{"formula": "hexagonal HgNaP", "sg": "P63/mmc", "xc": "DFT-r2SCAN", "net magnetization [μB per atom]": 0.00}
{"formula": "tetragonal tungsten thiotetrabromide", "sg": "I4", "xc": "optB86b-vdW", "net magnetization [μB per atom]": 0.00}
{"formula": "cubic CoCs3F6", "sg": "Fm-3m", "xc": "r2SCAN+U", "net magnetization [μB per atom]": 0.00}
{"formula": "tetragonal CaH6Ta3", "sg": "P-4m2", "xc": "DFT-r2SCAN", "net magnetization [μB per atom]": 0.00}
{"formula": "tetragonal AlP2RbZn", "sg": "I-4m2", "xc": "DFT-r2SCAN", "net magnetization [μB per atom]": 0.00}
{"formula": "cubic AgAuLaTl", "sg": "F-43m", "xc": "DFT-PBE", "net magnetization [μB per atom]": 0.00}
{"formula": "orthorhombic thallium(I) fluoride", "sg": "Pbcm", "xc": "rev-vdW-DF2", "net magnetization [μB per atom]": 0.00}
{"formula": "Pb2CdO2Cl2", "sg": "C2/m", "xc": "rev-vdW-DF2", "net magnetization [μB per atom]": 0.00}
{"formula": "trigonal Cu4Te8Zr3", "sg": "P3m1", "xc": "DFT-r2SCAN", "net magnetization [μB per atom]": 0.00}
{"formula": "Hf2TiC2Cl2", "sg": "R-3m", "xc": "r2SCAN+rVV10", "net magnetization [μB per atom]": 0.00}
{"formula": "tetragonal BaCu2Pt2", "sg": "I4/mmm", "xc": "DFT-r2SCAN", "net magnetization [μB per atom]": 0.00}
{"formula": "ArCs2PdBr6", "sg": "Fm-3m", "xc": "r2SCAN+rVV10", "net magnetization [μB per atom]": 0.00}
{"formula": "tetragonal BaP2Pd2", "sg": "P4/mmm", "xc": "r2SCAN+rVV10", "net magnetization [μB per atom]": 0.00}
{"formula": "RaCd2As2", "sg": "P-3m1", "xc": "r2SCAN+rVV10", "net magnetization [μB per atom]": 0.00}
{"formula": "ScInS2", "sg": "P63/mmc", "xc": "DFT-r2SCAN", "net magnetization [μB per atom]": 0.00}
{"formula": "trigonal BBrO3PbZn", "sg": "P3", "xc": "DFT-r2SCAN", "net magnetization [μB per atom]": 0.00}
{"formula": "tetragonal Ca5F28Li15Y", "sg": "P4mm", "xc": "DFT-r2SCAN", "net magnetization [μB per atom]": 0.00}
{"formula": "rock-salt LaSb", "sg": "Fm-3m", "xc": "DFT-r2SCAN", "net magnetization [μB per atom]": 0.00}
{"formula": "tetragonal HgPd2Zn", "sg": "P4/mmm", "xc": "DFT-PBEsol", "net magnetization [μB per atom]": 0.00}
{"formula": "orthorhombic Cs2Cu3InS4", "sg": "C222", "xc": "r2SCAN+rVV10", "net magnetization [μB per atom]": 0.00}
{"formula": "Zr4BSe3", "sg": "R3m", "xc": "DFT-r2SCAN", "net magnetization [μB per atom]": 0.00}
{"formula": "tetragonal InPd4RhSe", "sg": "P4/mmm", "xc": "DFT-PBEsol", "net magnetization [μB per atom]": 0.00}
{"formula": "gamma-lanthanum metaborate", "xc": "DFT-HSE06", "net magnetization [μB per atom]": 0.00}
{"formula": "monoclinic CsF6LuRb2", "sg": "P21", "xc": "DFT-r2SCAN", "net magnetization [μB per atom]": 0.00}